Calculated properties

At the ωB97X-D3(BJ) level, the gas-phase oxidative addition Co(CO)2(NO) + CH3OH → CoH(CH3O)(CO)2(NO) (remark: spin-contaminated) shows a Hirshfeld stockholder charge of the first reactant's cobalt atom of 0.10 e.